DFT results

orthorhombic antipolar HfO<sub>2</sub> (space group No. 61, Pbca) containing strontium on 3.12% of its cation sites and charge-balancing oxygen vacancies on 1.56% of its O sites, lattice-matched to the polar phase's (001) plane under 0% biaxial strain, own minimum-energy orientation, cation disorder from a single Hf<sub>31</sub>SrO<sub>63</sub> SQS by r2SCAN+rVV10 => average Bader charge per Sr atom 1.60 e, average Bader charge per Hf atom 2.73 e, average Bader charge per O atom -1.37 e
the reaction NH* + O* → OH* + N* on Si-terminated CoSi2(111) precovered with 5.4 SiCl per nm², 1.12 nm² cell by rev-vdW-DF2 (remark: this method missed its lab check on clean surfaces' barriers; only an estimate, as no saddle converged; the top lies below the separated reactants or products) => change in transition-state energy from the clean surface, with both energies relative to the gas -0.10 eV
gaseous WOCl by ωB97M-V//PBE0-D3(BJ) => ground-state multiplicity 4
regular Al-O bond near the interface of Al2O3 on Ga-terminated GaAs(001), 1.2 Å into the amorphous Al2O3 from interface 1, the upper cation-terminated (001) face of GaAs against Al2O3, total charge 0, reaction: Al-O + H2O → Al-OH + H-O by HSE (remark: one path at one site in one model; not checked against measurements) => forward barrier height 0.99 eV, activation energy for the reverse reaction, E<sub>a</sub>,r 0.10 eV, ΔE<sub>rxn</sub> 0.89 eV
amorphous In-Zn oxide (In:Zn = 1:5), Zn atom (bonded to 4 O; 3.14 Å from the defect) at interstitial H (charge -1; as H on metal; nearest metals Zn at 1.6 Å, Zn at 1.7 Å, Zn at 2.4 Å, Zn at 2.6 Å and Zn at 3.1 Å) by HSE06 on r2SCAN geometries (remark: such values missed their lab check; a learned potential made the glass; usually not the lowest form at this charge) => ⁶⁷Zn NMR quadrupolar coupling parameter C_Q 12.3 MHz
InGaZnO<sub>4</sub> with an amorphous structure, O atom (bonded to 2 Ga and 1 Zn; to 1 In, 2 Ga and 1 Zn without the defect; 3.83 Å from the defect) at interstitial H (charge -1; as a hydroxyl; nearest metals Ga at 2.4 Å, Ga at 2.5 Å, Zn at 2.8 Å, Ga at 2.9 Å and Ga at 3.1 Å) by HSE06 on r2SCAN geometries (remark: such values missed their lab check; a learned potential made the glass; metals trap two of the electrons, and in HSE06 such forms are almost never as stable as charge +1) => ¹⁷O quadrupole coupling C_Q (eQV_zz/h) 5.30 MHz
O vacancy in amorphous In–Zn–O with a cation ratio In:Zn of 1:1, site average by HSE (remark: a learned potential made the glass; probably too shallow; leaves out levels buried in the valence band, so may be too shallow; some of its traps are shallow in r2SCAN, and may ionise in a larger cell) => occupied KS defect level relative to the CBM, charge state 0 -0.92 eV
the reaction Al(N(CH3)2)3* → Al(N(CH3)2)2* + N(CH3)2* on Al/Ni-terminated NiAl(110) by rev-vdW-DF2 (remark: this method missed its lab check) => activation barrier relative to the adsorbed reactant 0.69 eV, transition-state energy referenced to the vapor-phase reactant -1.88 eV
adsorbed cyclic CCHCHCHCH on the TiN(100) surface exposing both N and Ti by rev-vdW-DF2 => d(C_ads–Ti_surf), shortest 2.14 Å, longest C–C bond in the adsorbed species 1.44 Å, longest carbon-hydrogen bond length in the adsorbate 1.10 Å
single Rh atom on free-standing graphene with a V4 pore formed by removing a C atom together with its three nearest neighbours, 6 rim atoms each capped by one H by r2SCAN+rVV10 (remark: this method missed its lab check; a lower state that displaces an atom of the sheet isn't counted) => E<sub>b</sub> at the lowest-energy site, relative to the free atom (positive = bound) 2.88 eV, adsorption energy at the most stable site relative to bulk Rh, negative if more stable than the bulk 2.91 eV, energy at the most stable site relative to an adatom on the pristine sheet -1.48 eV
the gas-phase dissociation S2Cl2 → SSCl + Cl, parent molecule: disulfur dichloride by ωB97M-V//ωB97X-D3(BJ) (remark: not checked against measurements) => energy required to break the bond at T = 0 K 2.22 eV
NbS3-HP (P21/m), r2SCAN structure, axes b < a < c by LAK + Boltzmann transport with a constant mean free path (remark: the same calculation in r2SCAN missed its lab check; without dispersion, so weakly bound layers or chains may lie too far apart; so anisotropic that a polycrystal's value can lie far from the mean; numerically unsure, as it hardly conducts in one direction) => apparent carrier concentration from the magnitude of the mean Hall coefficient at 295 K 0.384 ×10²² cm⁻³